DFT results

With LDA (VWN), we obtain for tetragonal WCu₂Al (space group P4mm) a density of states within about 0.2 eV of the Fermi level of 0.373 states/eV per atom and a mean Fermi velocity of 5.323 10⁵ m/s.
Calculations on tetragonal Sc₂TiPtN (space group P4/mmm) with HSE06 yield a density of states within about 0.2 eV of the Fermi level of 0.568 states/eV per atom.